* Sn3SiC2 (P3m1, #156): DFT-PBEsol density of states within about 0.2 eV of the Fermi energy 0.321 states/eV per atom
* LuVS4 (I4_1/amd, #141), uniaxial strain ∥ [110]: -2%: DFT (r2SCAN) mean transverse normal strain 0.810 %
* Ge3Si5 (Cm, #8), uniaxially strained by +1.5% along [100], zero transverse strain: PBE0@PBE theoretical energy band gap 1.55 eV
* SnSi4C5 (I-4m2): PET-OMat-S (machine-learned potential) Hill shear modulus 151.4 GPa, VRH-averaged elastic modulus E 357.1 GPa, elastic stiffness coefficient c11 423.1 GPa, elastic stiffness coefficient c12 21.89 GPa, elastic stiffness coefficient c13 112.7 GPa, elastic stiffness coefficient c33 331.2 GPa
* Cd2ZnCl6 (P-3m1, #164), uniaxial strain ∥ [11-20]: +4.5%: GLLB-SC CBM effective mass 0.43 m_0
* Si2CGe (R3m, #160), uniaxial strain ∥ [11-20]: +1.5%: GFN1-xTB (tight binding) density of states within about 0.2 eV of the Fermi energy 0.108 states/eV per atom, strain energy Es 1.500 meV per atom, stress along the uniaxial loading direction (positive for tension) 2.036 GPa
* HfZrCl4F4 (P2, #3): PBE+D3(BJ) low-frequency dielectric constant 5.3
* 1T-HfSe2 (P-3m1), -0.75% biaxial strain in the (0001) plane: r2SCAN+rVV10 V/N 24.9 Å3/atom
* HfTiSe2Te2, 2D sheet, biaxial strain ε∥ = -2%: DFT (r2SCAN) density of states within about 0.2 eV of the Fermi energy 0.281 states/eV per atom
* K2Ag2SiGeO6 (C2, #5): DFT-PBEsol V/N 14.7 Å3/atom
* SiGe (Pmma), -2.4% biaxial strain in the (100) plane: Tersoff (force field) V/N 20.5 Å3/atom
* rocksalt hafnium(III) nitride (Fm-3m, #225): rev-vdW-DF2 elastic stiffness coefficient c44 128.0 GPa, Poisson's ratio (Voigt–Reuss–Hill average) 0.248, longitudinal wave speed cL in a polycrystal 6.008 km s⁻¹, speed of sound (shear waves, polycrystal) 3.479 km s⁻¹, Debye temperature (elastic) 509.6 K [measured: C44 150 GPa (rock salt), Poisson's ratio 0.25 (cubic), Debye temperature 291 K (NaCl type, 298 K, diffraction, X-ray Debye-Waller factors)]
* Nb5Si3 (pentaniobium trisilicide) (P6_3/mcm, #193): DFT (LDA) density of states within about 0.4 eV of the Fermi energy 0.681 states/eV per atom
* AlB2-type YB2 (P6/mmm): DFT (LDA) density of states within about 0.2 eV of the Fermi energy 0.329 states/eV per atom, avg. Fermi velocity vF 5.995 10⁵ m/s
* gahnite (zinc aluminate), uniaxially strained by -2.4% along [001], zero transverse strain: GLLB-SC theoretical lowest direct bandgap 6.659 eV
* PbZrO2Se (P4/mmm, #123): DFT-PBE directionally averaged hole effective mass (harmonic mean) 0.178 m_0, Hill shear modulus 50.43 GPa, VRH-averaged elastic modulus E 129.5 GPa, elastic stiffness coefficient c11 272.7 GPa, elastic stiffness coefficient c12 102.7 GPa